Computed values

| Crystal | Case | Functional | Remark | EB(Mg 2p3/2) (adsorbate-free surface E_vac = 0, calibrated to one experimental line) [eV] |
|---|---|---|---|---|
| pristine MgO(100) | surface Mg atom (bonded to 5 O, and to N of the adsorbate; 0.1 Å above the adsorbate-free surface's top heavy atom; one of 3 alike) beside intact adsorbed Hf(NEtMe)4, adsorbed at a surface density of 0.71 × 10¹⁴ per cm² | HSE06 ΔSCF on r2SCAN+rVV10 geometries | its lab check passed, but had no case like this; its calibration, in a metal, may not carry over | 53.65 |
| bare Si(100), with buckled dimers (p(2×2)) | Mg atom (in C5H5Mg; bonded to 5 C, and to 2 Si of the surface) of the adsorbed product of the step MgCp2 → Mg(C5H5)* + C5H5*, coverage 0.85 per nm² | r2SCAN ΔSCF on r2SCAN+rVV10 geometries | its lab check passed, but had no case like this; its calibration, in a metal, may not carry over; the product may have lower forms | 55.18 |